Calculated properties

Task: estimate the r2SCAN+SOC result for the (110) tetragonal Ti<sub>3</sub>Ru surface in P4/mmm (t<sub>film</sub> = 8.6 Å).
Answer: density of electronic states g(E) within roughly 0.2 eV on either side of the Fermi level 0.856 states/eV per atom

Task: estimate the r²SCAN result for the (10-10) surface of LaIr2PdAl4 in R-3m (3.7 Å film).
Answer: mean nearest-neighbour distance 2.502 angstrom, film thickness measured between the outermost atomic centers 4.880 angstrom and shortest nearest-neighbor distance 2.308 angstrom

Task: estimate the r²SCAN result for the (110) surface of Rb2KOCl in Cmcm (7.9 Å film).
Answer: electron affinity χ 0.68 eV

Task: estimate the HISS result for the (110) tetragonal Zr<sub>4</sub>CrZn<sub>3</sub> surface in P4/mmm (t<sub>film</sub> = 4.6 Å).
Answer: density of electronic states g(E) within roughly 0.2 eV on either side of the Fermi level 0.398 states/eV per atom, spin polarisation near the Fermi level 22.40 % and maximum site-projected spin moment 3.309 Bohr magnetons

Task: estimate the HISS result for Ti4MoN4 in I4/m.
Answer: density of electronic states g(E) within roughly 0.2 eV on either side of the Fermi level 0.180 states/eV per atom

Q: What does PBEsol+SOC give for cubic VCrRuGa in F-43m (remark: doubtful)?
A: The density of electronic states g(E) within roughly 0.2 eV on either side of the Fermi level is 0.745 states/eV per atom, the maximum site-projected spin moment is 2.074 Bohr magnetons and the magnitude of the largest atomic orbital magnetic moment is 0.022 Bohr magnetons.

Task: estimate the HSE06+D3(BJ) result for Ta2Se in P4/nmm.
Answer: density of electronic states g(E) within roughly 0.4 eV on either side of the Fermi level 0.388 states/eV per atom

Task: estimate the HSE result for oxygen at the sulfur position in orthorhombic Ti<sub>7</sub>As<sub>2</sub>S<sub>2</sub> in Imm2 (1 in every 6 substituted).
Answer: density of electronic states g(E) within roughly 0.4 eV on either side of the Fermi level 0.428 states/eV per atom

Q: What does GGA-PBEsol give for Ca2Pd3Si in R-3m?
A: The formation enthalpy is -0.83 eV atom⁻¹.

Q: What does r²SCAN give for monoclinic InGa<sub>5</sub>Sb<sub>3</sub>BiAs<sub>2</sub> in Pm?
A: The density is 5.832 g cm⁻³, the mean nearest-neighbour distance is 2.574 angstrom, the a-axis length is 6.052 angstrom, the cell parameter along the b axis is 4.300 angstrom, the length of lattice vector c is 12.99 angstrom and the ∠(a, c) of the conventional cell is 90.09 degrees.

Task: estimate the PET-MAD-S 1.6+D3(BJ) (machine-learned potential) result for tetragonal HgZn<sub>4</sub>Te<sub>5</sub> in I-4m2.
Answer: elastic constant C<sub>44</sub> 29.09 GPa, Poisson's ratio (Hill) 0.307, polycrystalline P-wave velocity 3.497 km s⁻¹, speed of sound (shear waves, polycrystal) 1.844 km s⁻¹ and Θ<sub>D</sub> (elastic) 199.2 K

Q: What does HSE give for CuAgSb2 in Pm?
A: The computed band gap E<sub>g</sub> is 0.00 eV.